First-principles data

crystal & symmetry & case & theory & remark & result \\
\hline
Ga$_2$InAs$_3$ & I-4m2 & - & PET-OMAD-S (machine-learned potential) & - & volume 24 Å³ per atom \\
ULi$_3$O$_4$ & I4/mmm & uniaxial [100] strain of +3% & DFT (r2SCAN) & doubtful; without LO-TO splitting & highest zone-center phonon frequency 611 cm⁻¹ \\